formula, symmetry, method, formation energy per atom [eV per atom]
Bi2La2PSbY2, P2/m, PBEsol, -1.16
CdZnTe2, Pmm2, PBEsol, -0.38